Simulation summary

| formula | symmetry | system | theory | cell volume per atom [Å3/atom] |
|---|---|---|---|---|
| In3GaAsSb3 | Cm | -0.75% uniaxial strain along [100] | DFT (PBEsol) | 31.3 |